| Formula | Symmetry | Case | Method | Total magnetic moment per cell [Bohr magnetons] | Largest single-site spin moment (m_max) [Bohr magnetons] |
|---|---|---|---|---|---|
| delafossite CuAlO2 | R-3m | Be substituting for Al, 1 in 7 | PBEsol | 1 | 0.121 |